Relaxed structures from a DFT study of these cases:
- a Si dangling bond (backed by two C and one N) with B in place of the Si near the interface of nitrided SiO2 on 4H-SiC(11-20)
- a Si dangling bond (backed by two C and one N) near the interface of nitrided SiO2 on 4H-SiC(11-20)

They can include metastable forms and reference structures, such as a clean host or a free molecule. Learned potentials proposed many of the starting structures, and made any amorphous part.

A periodic cell (BC68H3N12O60Si106, charge -2), relaxed in HSE06:
250
Lattice="10.6618 0 0 0 10.0772 0 0.2082 1.0451 27.3764" pbc="T T T"
Si 2.582 0.215 0.627
C 2.599 2.139 0.61
Si 9.992 5.306 0.708
Si 6.176 7.821 0.747
C 6.282 9.691 0.731
Si 7.989 0.411 0.76
Si 6.199 2.836 0.835
Si 4.578 5.282 0.828
Si 0.939 7.809 0.815
N 7.805 2.148 0.927
N 0.859 4.534 0.888
N 6.199 4.596 0.916
N 4.617 7.041 0.926
N 10.019 7.085 0.915
N 0.985 9.573 0.865
B 1.245 3.041 1.327
C 0.04 2.134 2.083
C 8.925 4.651 2.14
C 3.598 9.648 2.143
Si 0.074 0.264 2.159
Si 5.339 0.285 2.223
Si 3.395 2.79 2.223
Si 8.935 2.759 2.161
Si 1.81 5.134 2.217
Si 7.162 5.266 2.208
C 1.875 7.105 2.237
C 7.203 7.16 2.164
Si 3.623 7.74 2.225
Si 8.987 7.776 2.178
C 8.958 9.687 2.161
C 5.281 2.153 2.288
C 3.615 4.669 2.27
Si 0.984 2.794 3.588
Si 2.714 0.207 3.725
Si 8.067 0.244 3.73
C 8.065 2.14 3.75
Si 9.826 5.271 3.731
Si 0.963 7.774 3.743
Si 6.296 7.795 3.737
C 0.934 9.67 3.743
C 6.282 9.685 3.74
C 2.707 2.071 3.803
Si 6.258 2.752 3.758
C 0.916 4.664 3.804
C 6.29 4.652 3.781
Si 4.505 5.271 3.776
C 4.523 7.172 3.787
C 9.827 7.174 3.757
Si 5.392 0.233 5.272
Si 0.067 0.256 5.265
C 0.065 2.135 5.265
C 5.388 2.125 5.31
Si 3.602 2.733 5.281
Si 8.964 2.748 5.269
C 3.608 4.631 5.31
C 8.938 4.641 5.285
Si 1.824 5.267 5.288
Si 7.172 5.27 5.29
C 1.85 7.165 5.301
C 7.181 7.169 5.286
Si 3.624 7.787 5.296
Si 8.954 7.797 5.277
C 3.619 9.664 5.285
C 8.948 9.682 5.281
C 2.719 2.125 6.841
C 8.055 2.13 6.831
Si 0.939 2.745 6.788
Si 6.281 2.752 6.816
C 0.947 4.637 6.839
C 6.279 4.642 6.838
Si 4.502 5.265 6.824
Si 9.84 5.27 6.803
C 4.513 7.16 6.843
C 9.843 7.167 6.823
Si 0.956 7.794 6.81
Si 6.285 7.791 6.806
C 0.95 9.68 6.829
C 6.283 9.679 6.82
Si 2.724 10.311 6.807
Si 8.061 10.316 6.805
Si 7.172 5.274 8.35
Si 8.955 7.791 8.34
Si 5.391 10.315 8.338
C 5.384 2.13 8.362
C 10.719 2.128 8.362
Si 3.605 2.751 8.358
Si 8.945 2.75 8.351
C 3.611 4.64 8.372
C 8.945 4.641 8.36
Si 1.835 5.268 8.35
C 1.846 7.166 8.357
C 7.18 7.168 8.35
Si 3.62 7.791 8.356
C 3.615 9.681 8.364
C 8.95 9.68 8.358
Si 0.063 10.314 8.354
C 2.715 2.128 9.918
C 8.047 2.13 9.907
Si 0.936 2.747 9.887
Si 6.271 2.756 9.877
C 0.944 4.637 9.899
C 6.279 4.645 9.898
Si 4.505 5.275 9.885
Si 9.83 5.268 9.883
C 4.519 7.171 9.906
C 9.848 7.164 9.885
Si 0.963 7.789 9.875
Si 6.294 7.795 9.87
C 0.952 9.678 9.921
C 6.285 9.682 9.879
Si 2.728 10.31 9.895
Si 8.062 10.313 9.881
C 5.385 2.142 11.419
C 10.707 2.123 11.435
Si 8.924 2.74 11.444
Si 3.596 2.759 11.443
C 8.928 4.635 11.439
C 3.624 4.652 11.431
Si 1.839 5.262 11.413
Si 7.157 5.28 11.421
C 1.858 7.17 11.407
C 7.186 7.177 11.408
Si 3.638 7.794 11.435
Si 8.973 7.794 11.405
C 8.946 9.686 11.434
Si 5.404 10.318 11.397
C 3.617 9.691 11.451
Si 10.723 10.304 11.459
Si 9.849 5.279 12.937
C 9.899 7.165 12.941
C 6.301 9.688 12.944
C 2.667 2.139 13.032
C 8.022 2.122 13.03
Si 0.892 2.715 12.99
Si 6.252 2.765 12.962
C 0.934 4.619 12.965
C 6.27 4.656 13.007
Si 4.485 5.284 12.979
C 4.563 7.167 13.011
Si 1.005 7.784 12.95
Si 6.329 7.792 12.954
Si 2.711 10.332 12.985
Si 8.079 10.294 12.99
C 0.956 9.673 13.073
N 5.224 2.138 14.245
N 2.021 7.101 14.222
N 10.576 2.001 14.311
N 3.494 4.622 14.299
N 7.334 7.135 14.256
N 9.016 9.574 14.335
Si 5.349 10.453 14.349
Si 3.643 2.871 14.448
Si 1.885 5.368 14.384
Si 7.248 5.38 14.441
Si 8.946 7.812 14.406
Si 8.996 2.763 14.512
C 9.003 4.667 14.531
Si 3.592 7.819 14.46
C 3.654 9.684 14.465
Si 10.6 10.329 14.549
H 3.146 10.041 15.369
O 6.331 10.112 15.58
O 0.923 5.161 15.709
O 9.648 7.112 15.724
H 8.424 2.276 15.787
O 6.465 4.951 15.795
Si 9.986 5.505 15.89
O 4.156 7.335 15.91
O 3.147 2.531 15.985
O 0.429 9.924 16.088
O 4.15 4.689 17.113
Si 5.73 5.061 17.204
Si 6.374 10.02 17.157
Si 3.331 3.328 17.396
O 9.555 5.08 17.394
Si 4.618 7.603 17.426
O 5.117 9.125 17.625
O 7.744 9.341 17.604
Si 0.522 9.981 17.718
O 6.398 1.419 17.76
O 5.821 6.571 17.755
O 1.907 3.579 18.087
O 0.427 1.445 18.16
O 6.398 4.007 18.223
O 1.927 9.402 18.271
O 4.217 2.513 18.488
O 3.424 7.337 18.478
O 10.05 9.177 18.564
Si 5.822 2.577 18.695
Si 0.952 2.68 19.037
Si 9.872 5.038 18.974
Si 8.503 9.298 19.02
O 0.435 6.041 19.328
O 10.308 3.548 19.416
Si 2.728 8.5 19.356
O 7.879 8.035 19.804
O 8.611 5.513 19.879
O 8.239 10.603 19.948
O 3.91 9.325 20.074
O 6.295 2.351 20.201
O 1.794 2.223 20.328
O 1.777 7.89 20.514
Si 0.645 6.776 20.762
Si 8.418 6.867 20.77
Si 7.18 1.23 20.964
O 9.886 7.407 21.22
O 6.112 10.179 21.438
Si 4.53 9.802 21.486
O 3.722 1.068 21.831
Si 2.329 1.869 21.805
O 0.999 5.704 21.918
O 7.446 6.618 22.017
O 8.021 1.995 22.109
O 1.166 0.985 22.503
O 4.296 8.61 22.539
O 2.639 3.178 22.696
O 9.641 4.132 22.651
O 6.97 4.239 22.941
Si 8.288 3.295 23.055
Si 10.8 5.163 23.194
Si 6.817 5.817 23.304
O 5.282 6.336 23.534
Si 4.917 7.907 23.86
O 10.136 6.385 23.973
O 6.377 8.536 24.067
Si 0.992 10.855 24.108
Si 2.282 3.412 24.271
O 1.146 4.543 24.265
O 10.094 10.742 24.428
O 8.542 2.788 24.566
O 1.876 9.601 24.551
O 7.673 5.999 24.662
O 1.592 2.076 24.85
O 7.535 10.526 24.997
O 3.973 8.254 25.123
O 8.857 8.263 25.064
Si 8.859 1.34 25.213
O 3.545 3.788 25.157
Si 9.079 6.666 25.156
Si 7.406 8.943 25.225
Si 2.821 9.193 25.812
O 9.523 6.108 26.588
O 6.877 8.422 26.638
O 3.359 10.507 26.629
Si 3.934 3.999 26.734
O 9.125 1.325 26.785
O 1.873 8.358 26.806
O 5.503 3.472 26.891
O 4.076 5.636 26.899
H 5.945 11.084 27.223

A periodic cell (BC68H3N12O60Si106, charge +2), relaxed in HSE06:
250
Lattice="10.6618 0 0 0 10.0772 0 0.2082 1.0451 27.3764" pbc="T T T"
Si 2.69 0.068 0.576
C 3.066 1.964 0.574
Si 8.028 0.41 0.714
Si 9.843 5.425 0.677
Si 6.21 7.818 0.71
C 6.316 9.695 0.7
Si 6.299 2.877 0.762
Si 4.599 5.286 0.781
Si 0.94 7.825 0.759
N 1.036 9.595 0.842
N 7.866 2.165 0.928
N 0.773 4.548 0.945
N 6.217 4.615 0.92
N 4.639 7.027 0.925
N 10.007 7.141 0.913
B 0.571 3.253 1.265
Si 0.106 0.236 2.141
C 0.054 2.171 2.11
C 8.91 4.69 2.147
Si 5.393 0.25 2.196
C 5.351 2.138 2.211
Si 3.577 2.762 2.238
Si 8.849 2.814 2.202
C 3.578 4.645 2.223
Si 7.142 5.311 2.225
C 1.874 7.15 2.217
C 7.21 7.191 2.166
Si 3.662 7.732 2.22
Si 8.983 7.82 2.199
C 3.644 9.636 2.151
C 8.985 9.731 2.152
Si 1.837 5.29 2.266
Si 2.73 0.218 3.719
Si 8.079 0.254 3.739
C 2.697 2.122 3.738
Si 6.303 7.81 3.744
C 0.943 9.715 3.724
C 6.297 9.704 3.73
C 8.058 2.159 3.76
Si 0.944 2.783 3.793
Si 6.259 2.789 3.781
C 0.933 4.661 3.771
C 6.277 4.671 3.77
Si 4.491 5.285 3.786
Si 9.812 5.309 3.751
C 4.522 7.178 3.779
C 9.834 7.203 3.756
Si 0.957 7.809 3.76
Si 0.061 0.246 5.288
Si 5.399 0.248 5.279
C 0.039 2.142 5.278
C 5.379 2.143 5.286
Si 3.602 2.763 5.301
Si 8.93 2.783 5.313
C 3.6 4.651 5.298
C 8.935 4.666 5.279
Si 1.829 5.296 5.316
Si 7.161 5.3 5.311
C 1.843 7.19 5.286
C 7.177 7.19 5.279
Si 3.624 7.808 5.305
Si 8.95 7.814 5.3
C 3.62 9.696 5.264
C 8.949 9.703 5.276
C 2.711 2.142 6.822
C 8.045 2.148 6.828
Si 0.94 2.772 6.838
Si 6.271 2.775 6.836
C 0.938 4.658 6.828
C 6.272 4.661 6.829
Si 4.496 5.29 6.842
Si 9.828 5.296 6.834
C 4.505 7.184 6.83
C 9.838 7.187 6.821
Si 0.95 7.81 6.83
Si 6.281 7.811 6.823
C 0.948 9.698 6.82
C 6.279 9.699 6.81
Si 2.722 10.326 6.822
Si 8.055 10.331 6.826
C 5.375 2.146 8.348
C 1.84 7.184 8.348
C 7.172 7.186 8.343
C 10.709 2.142 8.354
Si 3.601 2.771 8.377
Si 8.935 2.771 8.379
C 3.604 4.658 8.361
C 8.936 4.657 8.356
Si 1.829 5.291 8.372
Si 7.163 5.295 8.371
Si 3.615 7.809 8.372
Si 8.947 7.809 8.362
C 3.61 9.698 8.354
C 8.944 9.697 8.352
Si 5.386 10.33 8.353
Si 10.719 10.327 8.375
C 2.708 2.143 9.907
C 8.039 2.144 9.902
Si 0.93 2.764 9.909
Si 6.263 2.775 9.894
C 0.935 4.652 9.891
C 6.271 4.661 9.892
Si 4.497 5.292 9.902
Si 9.821 5.286 9.906
C 4.511 7.187 9.898
C 9.84 7.179 9.881
Si 0.955 7.805 9.891
Si 6.287 7.811 9.885
C 0.946 9.694 9.913
C 6.278 9.698 9.872
Si 2.722 10.326 9.91
Si 8.055 10.328 9.9
C 10.699 2.136 11.429
C 5.377 2.156 11.41
C 8.921 4.649 11.437
C 3.616 4.665 11.425
Si 1.83 5.278 11.43
Si 7.148 5.297 11.439
C 1.851 7.182 11.401
C 7.179 7.191 11.403
Si 3.631 7.808 11.449
Si 8.966 7.809 11.422
C 3.61 9.704 11.445
C 8.94 9.7 11.43
Si 5.398 10.333 11.412
Si 3.588 2.774 11.46
Si 8.915 2.755 11.464
Si 10.717 10.317 11.475
C 9.89 7.178 12.94
C 6.294 9.701 12.94
C 8.015 2.134 13.028
C 2.662 2.153 13.027
Si 0.885 2.729 13.006
Si 6.246 2.78 12.974
C 0.927 4.632 12.961
C 6.263 4.67 13.004
Si 4.478 5.3 12.993
Si 9.84 5.293 12.955
C 4.554 7.181 13.002
Si 0.997 7.798 12.963
Si 6.32 7.806 12.967
Si 2.705 10.346 12.998
Si 8.071 10.307 13.006
C 0.949 9.686 13.064
N 5.215 2.148 14.232
N 2.018 7.112 14.212
N 10.566 2.009 14.302
N 3.483 4.632 14.29
N 7.328 7.143 14.251
N 9.013 9.584 14.327
Si 1.879 5.382 14.399
Si 8.936 7.823 14.424
Si 5.346 10.465 14.365
Si 8.989 2.776 14.53
Si 3.64 2.883 14.466
C 8.997 4.677 14.533
Si 7.241 5.389 14.459
Si 3.588 7.831 14.472
C 3.648 9.696 14.467
Si 10.598 10.336 14.56
H 3.142 10.051 15.374
O 6.345 10.127 15.572
O 0.915 5.167 15.706
O 9.644 7.118 15.725
H 8.409 2.277 15.791
O 6.458 4.937 15.79
Si 9.98 5.512 15.909
O 4.172 7.322 15.89
O 3.147 2.53 15.986
O 0.447 9.904 16.065
O 4.159 4.677 17.105
Si 5.737 5.049 17.218
Si 6.382 10.012 17.157
Si 3.34 3.321 17.41
O 9.549 5.071 17.398
Si 4.63 7.591 17.417
O 5.117 9.118 17.596
O 7.749 9.316 17.586
O 5.835 6.565 17.744
Si 0.535 9.963 17.705
O 6.409 1.407 17.765
O 0.414 1.433 18.11
O 1.907 3.569 18.079
O 6.411 3.996 18.229
O 1.944 9.405 18.261
O 3.422 7.319 18.448
O 4.228 2.505 18.497
O 10.067 9.148 18.539
Si 5.835 2.566 18.701
Si 0.945 2.653 19.001
Si 9.876 5.01 18.978
Si 8.522 9.275 18.996
O 0.445 6.009 19.329
Si 2.74 8.482 19.332
O 10.31 3.518 19.413
O 7.912 8.015 19.796
O 8.621 5.479 19.894
O 8.259 10.579 19.929
O 3.94 9.286 20.053
O 6.312 2.329 20.209
O 1.792 2.156 20.282
O 1.794 7.879 20.501
Si 0.674 6.756 20.747
Si 8.448 6.849 20.755
Si 7.203 1.197 20.942
O 9.914 7.361 21.245
O 6.138 10.147 21.443
Si 4.56 9.767 21.454
Si 2.349 1.818 21.737
O 3.732 1.016 21.828
O 1.058 5.689 21.917
O 7.477 6.615 22.02
O 8.057 1.943 22.108
O 1.181 0.967 22.488
O 4.31 8.582 22.531
O 2.66 3.142 22.628
O 9.688 4.101 22.653
O 7.009 4.2 22.926
Si 8.329 3.257 23.012
Si 0.196 5.126 23.163
Si 6.849 5.776 23.256
O 5.317 6.286 23.533
Si 4.937 7.854 23.812
O 10.213 6.334 24.003
O 6.369 8.525 24.09
Si 1.034 10.827 24.073
Si 2.322 3.359 24.183
O 1.199 4.494 24.262
O 1.886 9.548 24.537
O 10.153 10.713 24.468
O 8.575 2.769 24.55
O 7.691 5.967 24.648
O 1.695 2.021 24.845
O 3.616 3.729 25.082
Si 9.091 6.641 25.083
O 3.98 8.133 25.112
O 8.885 8.238 25.05
O 7.573 10.504 25.06
Si 8.899 1.331 25.182
Si 7.433 8.916 25.2
Si 2.837 9.085 25.739
Si 4.165 3.991 26.549
O 9.514 6.119 26.582
O 6.93 8.384 26.644
O 3.418 10.372 26.622
O 9.182 1.365 26.779
O 5.718 3.513 26.759
O 1.873 8.305 26.8
O 4.126 5.592 26.867
H 5.992 11.082 27.18
